compound, space group, functional, calculated energy gap [eV]
KCa2Cd2Sb3, Pnma, r2SCAN+rVV10, 0.34